## Zr at the Σ13 (510)[001] symmetric tilt grain boundary in bcc Mo, one solute atom per 0.76 nm²
DFT-r2SCAN results
remark: not checked against measurements
free-surface segregation energy from a substitutional site in bulk Mo (negative if bound) (solute at its most stable site on either fracture surface): -1.33 eV